When InAl3As4 (Pmm2) is calculated with evGW0@r2SCAN, the calculated energy band gap is 1.99 eV.
We ran BEEF-vdW on the CaNbO3 (11-20) surface (R3c) (11.1 Å film) and found that its work function Φ is 3.39 eV.
We ran DFT (PBEsol) on a neutral Hf monovacancy (site 1 of 3) in Hf3WO8 (P2) (24-atom cell, from the pure elements) and found that its E_form is 3.34 eV.
We ran DFT-LDA on an ultrathin sheet of HfTiSnS6 (R3) (1 layer) and found that its hole eff. mass (directional harmonic avg.) is 0.235 mₑ.